DFT results

At the AM05 level, tetragonal RuPt (space group P4/mmm, No. 123) (remark: doubtful: it includes the strain energy of another functional's geometry) shows an energy of mixing from Pt and Ru in the Fm-3m structure of 11.85 meV/atom.